Task: estimate the B3PW91 result for Bi substituting for S (5-fold site) in BaLaAgS3 (space group Cmcm) (1 in 18).
Answer: net μ_spin per cell 1 μB and highest spin moment of any atom 0.337 μB

Task: estimate the SevenNet-0 (machine-learned potential) result for NaTiAlTaO6 (space group R3).
Answer: bulk modulus 115 GPa

Q: What does HSE06 give for the point defect Zn_Mn in orthorhombic YMnGe (space group Pnma, orthorhombic) (1-in-8 replacement) (remark: doubtful: it includes the strain energy of another functional's geometry)?
A: The energy of substitution is -0.33 eV.

Q: What does r2SCAN-L give for trigonal TaMoS₃Se (space group P3m1, trigonal)?
A: The average DOS within approximately ±0.4 eV of the Fermi level is 0.356 states/eV per atom.

Q: What does r2SCAN give for a (010) film of Sc3Sb2Te (about 12 Å thick ({110} on the underlying cubic axes))?
A: The work function is 4.01 eV.

Q: What does MGGAC give for a 2D form of GaCl₃?
A: The calculated electronic band gap is 5.15 eV.

Task: estimate the r2SCAN+SOC result for the trigonal NaLiZnTe₂ (11-20) surface (space group P3m1, trigonal) (slab thickness = 11.0 Å).
Answer: electron affinity 3.01 eV

Q: What does HSE06 give for the (110) surface of InGa2AlO6 (space group C2/c) (13.0 Å film)?
A: The electron affinity is 4.02 eV.

Task: estimate the r2SCAN result for the point defect C_N (site 2 of 3) in rhombohedral GaAl₅N₅P (space group R3, rhombohedral) (1-in-10 replacement).
Answer: net μ_spin per cell 0.997 μB and highest spin moment of any atom 0.220 μB

Task: estimate the PBEsol result for the (11-20) surface of CoAu2AgIn (space group P3m1) (6.5 Å film) (remark: doubtful: the cells may differ in a second way, such as a distortion that only some of them made, so their differences needn't come from the stated change).
Answer: work function 4.57 eV

Task: estimate the r2SCAN result for the (110) surface of ZrTi2Mn (space group P4/mmm) (6.4 Å film).
Answer: surface formation energy 2.04 J/m2

Task: estimate the PBEsol result for the monoclinic Mg₂C₃ (010) surface (space group C2/m, monoclinic) (slab thickness = 11.6 Å).
Answer: calculated lowest direct band-gap energy E_dir 1.891 eV

Q: What does HSE06 give for the orthorhombic BaCaZnAs₂ (110) surface (space group Cmc2₁, orthorhombic) (slab thickness = 8.4 Å)?
A: The calculated lowest direct band-gap energy E_dir is 1.718 eV.

Q: What does r2SCAN give for the point defect V_W⁰ (site 2 of 3) in tetragonal HfW₃N₂ (space group P4mm, tetragonal) (24-site supercell, all Δμ = 0 relative to the elemental phases)?
A: The formation energy E_f is 2.58 eV.

Task: estimate the HSE06 result for a neutral Nb vacancy (site 2 of 6) in Nb3Te5 (space group P1) (32-atom cell, Te-rich) (remark: doubtful: it includes the strain energy of another functional's geometry).
Answer: formation energy E_f -1.60 eV

Task: estimate the HSE06 result for the point defect V_Pd⁰ (site 2 of 3) in tetragonal La₂Pd₄Sb₃As (space group P-4m2, tetragonal) (30-atom supercell).
Answer: average DOS within approximately ±0.4 eV of the Fermi level 0.313 states/eV per atom